Simulation summary

ErS (Fm-3m) by WC (remark: not the ground state) => net spin moment 1.10 μB/atom